Simulation summary

rock-salt RbI in Fm-3m, at 2 GPa | PET-OMAD-S (machine-learned potential) | bulk modulus B 21 GPa; vs experiment: RbI (Fm-3m) at ambient pressure: bulk modulus 11.1 GPa (300 K)
NbSiC2 in P-4m2 | PBEsol | bulk modulus B 197 GPa
Al<sub>2</sub>NP in R3m, No. 160 | PBE | bulk modulus B 110 GPa
ordered ZnSe<sub>0.5</sub>Te<sub>0.5</sub> in P-4m2, No. 115, -1.2% biaxial strain in the (001) plane | PBEsol | bulk modulus B 60 GPa
C<sub>3</sub>HfTiW in P3m1, No. 156 | PBEsol | bulk modulus B 299 GPa
WNb3 in P4/mmm | PW91 | bulk modulus B 201 GPa
ordered Sn<sub>0.375</sub>Si<sub>0.625</sub> in P-4m2, No. 115 | LDA | bulk modulus B 71 GPa
Pd<sub>5</sub>Sr in P6/mmm, No. 191 | PBEsol | bulk modulus B 130 GPa